ωB97X-D3(BJ) gives the product complex for the gas-phase ligand-exchange reaction SiBr4 + Al(C2H5)3 → SiBr3CH2CH3 + Al(C2H5)2Br (singlet) a Si-Br internuclear distance for the bond broken in going from reactants to products of 3.97 Å, a Mayer bond order of the Si–Br bond broken in the reaction of 0.02, an Al-C internuclear distance for the bond broken in going from reactants to products of 4.07 Å, a Mayer bond order of the Al–C bond broken in the reaction of 0.00, a Si–C separation for the bond created by the reaction of 1.84 Å and a Si-C MBO (bond formed on reaction) of 1.16. ωB97X-D3(BJ) predicts that the SiBr2(NH2)2 + NH3 → SiBr(NH2)3 + HBr protolysis transition state in the gas phase (singlet path) has a breaking silicon–bromine bond distance of 3.65 Å, a MBO of the breaking Si–Br bond of 0.06, a breaking hydrogen–nitrogen bond distance of 1.52 Å, a MBO of the breaking H–N bond of 0.22, a length of the forming Si–N bond of 1.75 Å and a Mayer bond order between the bond-forming Si and N atoms of 1.06.